Calculated properties

When a surface Hf atom (bonded to 5 F and 3 O; 2.1 Å below the adsorbate-free surface's top heavy atom) beside reacted HfI4 (split into HfI3 (on F) and I (on Hf)) on monoclinic HfO2(-111) fluorinated to 18.3 F atoms/nm² (surface coverage 0.76 nm⁻²) is calculated with HSE06 ΔSCF on r²SCAN+rVV10 geometries (remark: its lab check passed, but had no case like this; the surface is metastable, as it has a lower form; its calibration, in a metal, may not carry over; other products may be lower; less sure for a transition metal in a compound), the core-level Hf 4f7/2 binding energy (from the vacuum level of the adsorbate-free surface, calibrated to one measured line) is 24.34 eV.